Calculated properties

HSE06 predicts that TiTaInC in P6_3mc has a ΔEf of -0.71 eV per atom.

N12 gives RhPtAl2 in Cmmm a ΔEf of -0.99 eV per atom.

PET-OMAD-S (machine-learned potential) gives Ca2Rh3P in R-3m a ΔEf of -0.74 eV per atom.

PBEsol predicts that Sc2Ni2Zn in Immm has a ΔEf of -0.51 eV per atom.

r2SCAN predicts that LaYGaGe in Amm2 has a ΔEf of -0.86 eV per atom.

BLYP predicts that CaRuPb2O6 in R-3 has a ΔEf of -1.60 eV per atom.

PBEsol predicts that SrAl2Ga2S7 in P-1 has a ΔEf of -1.11 eV per atom.

r2SCAN+D4 gives AgLiCdO2 in C2/m (remark: doubtful: it includes the strain energy of another functional's geometry) a ΔEf of -1.04 eV per atom.

PBEsol gives RuPtGeSi in Pmc21 a ΔEf of -0.57 eV per atom.

LDA predicts that V3Mo3Si2 in R32 has a ΔEf of -0.53 eV per atom.

PBEsol predicts that ordered Zr0.2Ti0.8C in I4/m has a ΔEf of -0.87 eV per atom.

optB86b-vdW predicts that Pb6STe5 in P-3m1 (remark: doubtful: it includes the strain energy of another functional's geometry) has a ΔEf of -0.44 eV per atom.

r2SCAN gives Mg4Zn2S4TeSe in Cm a ΔEf of -1.30 eV per atom.

LDA predicts that Ba2NiSi3 in Pmm2 has a ΔEf of -0.50 eV per atom.

PBEsol gives ScPt2Sn in I4/mmm a ΔEf of -0.91 eV per atom.

PBEsol gives Al2Ga2N2AsSb in Pmm2 a ΔEf of -0.29 eV per atom.

r2SCAN predicts that TlNbO3 in R3m has a ΔEf of -2.26 eV per atom.

r2SCAN gives RbLiWO4 in I-4 a ΔEf of -2.42 eV per atom.

r2SCAN gives In2Ga2NAs3 in P3m1 a ΔEf of -0.07 eV per atom.

AM05 predicts that ordered Sr0.75Ca0.25S in Cmmm has a ΔEf of -2.08 eV per atom.

LDA predicts that YIrZn in Cmcm (remark: doubtful: it includes the strain energy of another functional's geometry) has a ΔEf of -0.66 eV per atom.

r2SCAN+rVV10 gives TaZnAl2 in I-4m2 a ΔEf of -0.21 eV per atom.

PBEsol gives TiSe2 in Fd-3m a ΔEf of -1.11 eV per atom.

TPSS gives Cs2KYCl6 in Fm-3m a ΔEf of -2.23 eV per atom.

LDA predicts that LaCuO2 in P6_3/mmc (remark: doubtful: it includes the strain energy of another functional's geometry) has a ΔEf of -2.55 eV per atom.

PBEsol predicts that ordered Zn0.5Hg0.5S0.25Se0.25Te0.5 in Cmm2 has a ΔEf of -0.33 eV per atom.

LDA gives BaSrBiSbO6 in Cm a ΔEf of -2.45 eV per atom.

HSE06 predicts that ordered Mg0.4Cd0.6Se0.6Te0.4 in R3m has a ΔEf of -0.91 eV per atom.

r2SCAN predicts that BaIr2Co in R3m has a ΔEf of -0.16 eV per atom.

r2SCAN+D3(BJ)-ATM gives titanium dioxide (TiO2) in Pnma a ΔEf of -3.29 eV per atom. Measurements on TiO2 (phase not stated) find a formation enthalpy of -944 kJ/mol (298 K).

rVV10 predicts that InPbS3 in P-31m has a ΔEf of -0.35 eV per atom.

PBEsol predicts that YScSi in I4/mmm has a ΔEf of -0.70 eV per atom.